Simulation summary

DFT-LDA gives the Ta4FeZn (101) surface in P4/mcc (5.8 Å film) (remark: doubtful: it includes the strain energy of another functional's geometry) a surface energy of 3.12 J m⁻². MACE-MPA-0 (machine-learned potential) gives the (010) surface of HfNbNiSi2 in C2/m (3.8 Å film) a surface energy of 2.22 J m⁻². HSE06 hybrid DFT predicts that the Hf2ZrCoCu2Al3 (010) surface in Amm2 (22.3 Å film) (remark: doubtful: it includes the strain energy of another functional's geometry) has a surface energy of 2.05 J m⁻². HSE06 hybrid DFT gives the TiV2C2 (010) surface in Immm (4.0 Å film) (remark: doubtful: it includes the strain energy of another functional's geometry) a surface energy of 2.51 J m⁻². DFT-LDA gives the Mg3BN3 (110) surface in P4/mmm (10.9 Å film) (remark: doubtful: it includes the strain energy of another functional's geometry) a surface energy of 0.94 J m⁻². r2SCAN meta-GGA predicts that the Fr2WBr6 (111) surface in Fm-3m (6.2 Å film) has a surface energy of 0.09 J m⁻². PBEsol+U+SOC predicts that the LiCrSe2 (11-20) surface in R-3m (3.7 Å film) (remark: doubtful: it includes the strain energy of another functional's geometry) has a surface energy of 0.67 J m⁻². HISS+SOC predicts that the Ca3IrAl3Si2 (10-10) surface in P-62m (11.8 Å film) (remark: doubtful: it includes the strain energy of another functional's geometry) has a surface energy of 1.09 J m⁻². HSE06 hybrid DFT gives the (11-20) surface of CoAu2AgIn in P3m1 (8.7 Å film) (remark: doubtful: it includes the strain energy of another functional's geometry) a surface energy of 0.83 J m⁻². r2SCAN meta-GGA predicts that the Ti3FeRh2 (110) surface in P4/mmm (8.2 Å film) has a surface energy of 2.24 J m⁻². r2SCAN+SOC gives the CaRh2B2 (010) surface in Fddd (4.6 Å film) a surface energy of 1.73 J m⁻². r2SCAN meta-GGA gives the (001) surface of ScAgTe2 in P-421m (13.7 Å film) a surface energy of 0.32 J m⁻². MS-B86bl predicts that the (110) surface of VNi in P4/mmm (10.6 Å film) (remark: doubtful: it includes the strain energy of another functional's geometry) has a surface energy of 2.86 J m⁻². DFT (PBEsol) gives the TiVN (11-20) surface in P3m1 (4.3 Å film) a surface energy of 2.98 J m⁻². SevenNet-l3i5 (machine-learned potential) gives the NbMo2 (110) surface in I4/mmm (13.4 Å film) a surface energy of 2.29 J m⁻². r2SCAN+rVV10 predicts that the MgSO4 (110) surface in I41/amd (9.3 Å film) has a surface energy of 0.73 J m⁻².